Formula & Case & Method & Remark & Result \\
\hline
Si(110):Cl & reaction GeH2(g) + Cl* → GeH2Cl* (insertion in a surface bond) at a surface Si atom, slab model with a 1.25 nm² lateral cell & ωB97M-V//r²SCAN+rVV10 & not checked against measurements; includes the strain of a crowded layer & reactant adsorption energy (negative if bound) -0.41 eV; reaction energy relative to the separated reactants -0.19 eV \\
OH-terminated a-SiO$_2$, 4.1 OH/nm² & etch step (*O)3Si(OH) + HF(g) → (*O)2SiF(OH) + *OH (HF breaking the Si-O back bond, with a neighbouring group of the surface as the proton's relay), Si site, starting Si-O bonds (Å): 1.59, 1.61, 1.64, 1.65, cell 1.45 nm² & r²SCAN+rVV10 & not checked against measurements; one patch of a glass that a learned potential made; one site of one small amorphous model; the surface is metastable, as it has a lower form & reactant adsorption energy before reaction (negative means binding) -0.78 eV; reaction energy from the separated reactants to the product -1.31 eV; product energy relative to the isolated reactants, at the most favourable site found -1.44 eV \\